Na3HgAs in P21/m / r2SCAN / band gap Eg neglecting spin-orbit coupling (r2SCAN): 0.39 eV
SrBe2Si2O7 in Pmn21 / r2SCAN / band gap Eg neglecting spin-orbit coupling (r2SCAN): 6.35 eV
AuInO2 in P63/mmc / r2SCAN / band gap Eg neglecting spin-orbit coupling (r2SCAN): 0.29 eV
CsHgCl3 in P32 / r2SCAN / band gap Eg neglecting spin-orbit coupling (r2SCAN): 1.51 eV
C8H9NO in P-1 / r2SCAN / band gap Eg neglecting spin-orbit coupling (r2SCAN): 3.60 eV
C14H28Li4O20 in P-1 / r2SCAN / band gap Eg neglecting spin-orbit coupling (r2SCAN): 3.02 eV
C10H18AgN3O6 in P-1 / r2SCAN / band gap Eg neglecting spin-orbit coupling (r2SCAN): 1.03 eV
BaMgTe2 in Pnma / r2SCAN / band gap Eg neglecting spin-orbit coupling (r2SCAN): 1.63 eV
Rb3K2InBr6 in C2/m / r2SCAN / band gap Eg neglecting spin-orbit coupling (r2SCAN): 3.51 eV
Na3La2YSe6 in C2/m / r2SCAN / band gap Eg neglecting spin-orbit coupling (r2SCAN): 2.41 eV
Rb2In4O7 in P-31m / r2SCAN / band gap Eg neglecting spin-orbit coupling (r2SCAN): 2.13 eV
KNaPb2Cl6 in R3 / r2SCAN / band gap Eg neglecting spin-orbit coupling (r2SCAN): 3.82 eV